Simulation summary

formula, space group, theory, result
BiBaBS4, P2_1/m, r2SCAN, average QTAIM charge of Ba 1.52 e; average QTAIM charge of Bi 1.42 e; average QTAIM charge of B 1.62 e; average QTAIM charge of S -1.14 e
Sr-Au-Sn compound SrAu2Sn, Pnma, r2SCAN, average QTAIM charge of Sr 1.45 e; average QTAIM charge of Au -0.88 e; average QTAIM charge of Sn 0.32 e